Calculated properties

ωB97M-V//ωB97X-D3(BJ) predicts that the reactant complex of the gas-phase abstraction Pt(CH3)3Cp + OH → Pt(CH2)(CH3)2Cp + H2O (doublet) (remark: not checked against measurements) has an enthalpy at 298 K relative to the separated reactants of -15.0 kJ/mol.

PW6B95-D3(BJ)//ωB97X-D3(BJ) predicts that the product complex of the gas-phase ligand exchange Cu(dmap)2 + SiH2Cl2 → Cu(dmap)Cl + SiH2ClOCH(CH2N(CH3)2)(CH3) (doublet; dmap: 1-dimethylamino-2-propoxide) (remark: not checked against measurements) has an enthalpy at 298 K relative to the separated reactants of -136.4 kJ/mol.

PW6B95-D3(BJ)//ωB97X-D3(BJ) predicts that the reactant complex of the gas-phase reaction HCl + Si(O)(OSiH3)2 → SiCl(OH)(OSiH3)2 (singlet; second reactant: a molecular model of a silanone, which is an Si=O; surface modeled: silica) (remark: not checked against measurements) has an enthalpy at 298 K relative to the separated reactants of -39.1 kJ/mol.

PW6B95-D3(BJ)//ωB97X-D3(BJ) gives the reactant complex of the gas-phase reaction HfI4 + Si(NH2)3 → HfI3 + SiI(NH2)3 (doublet; second reactant: a molecular model of a K centre, which is a threefold Si with an unpaired electron; surface modeled: silicon nitride) (remark: not checked against measurements; strong spin-orbit coupling is left out) an enthalpy at 298 K relative to the separated reactants of -154.9 kJ/mol.

PW6B95-D3(BJ)//ωB97X-D3(BJ) gives an intermediate complex in the gas-phase oxidative addition reaction of Ni(CO)3 with SiH4 yielding NiH(SiH3)(CO)3 (singlet, with both the old and the new bonds) (remark: not checked against measurements) an enthalpy at 298 K relative to the separated reactants of -23.6 kJ/mol.

PBE0-D3(BJ)//ωB97X-D3(BJ) (ωB97X-V for some structures) gives the entrance-channel complex of the gas-phase MoOF4 + Al(CH3)2Cl → MoOClF3 + Al(CH3)2F exchange reaction (singlet) (remark: not checked against measurements) an enthalpy at 298 K relative to the separated reactants of -55.0 kJ/mol.

ωB97M-V//ωB97X-D3(BJ) gives the product complex of the gas-phase ligand exchange Ti(N(CH3)2)4 + Al(CH3)3 → Ti(N(CH3)2)3(CH3) + Al(N(CH3)2)(CH3)2 (singlet) (remark: not checked against measurements) an enthalpy at 298 K relative to the separated reactants of -117.4 kJ/mol.

ωB97M-V//ωB97X-D3(BJ) predicts that the reactant complex (RC) for MoCl5 + Si(NH2)(OSiH3)3 → Mo(NH2)Cl4 + SiCl(OSiH3)3 in the gas phase (doublet; second reactant: a molecular model of an amino group on oxide; surface modeled: silicon oxynitride) (remark: not checked against measurements) has an enthalpy at 298 K relative to the separated reactants of -101.7 kJ/mol.